Computed values

DFT-r2SCAN gives a neutral interstitial N atom in monoclinic Sr4Ca3Au2 intermetallic (C2/m, No. 12) (supercell size: 27 atoms) an electronic DOS in a window of about ±0.4 eV centered on the Fermi energy of 0.801 states/eV per atom.